DFT results

Crystal & Case & Functional & Remark & log10 of the unblocked reaction probability per gas-surface encounter at 300 °C (no blocking by the layer) \\
\hline
the reaction SiH3Cl* → SiH3* + Cl* on Si-terminated tetragonal MoSi2(112) precovered with 9.7 CO per nm² & 1.24 nm² cell & harmonic transition-state theory on optB88-vdW//rev-vdW-DF2 & the same calculation in rev-vdW-DF2 missed its lab check on clean surfaces' barriers; the layer has a lower arrangement that the search missed; the surface itself rearranges; counts from the reactant's rearranged layer; the top may be too high, as its layer is in a higher form than the reactant's; may include a further rebuilding of the surface; only an estimate, as no saddle converged & -18.8 \\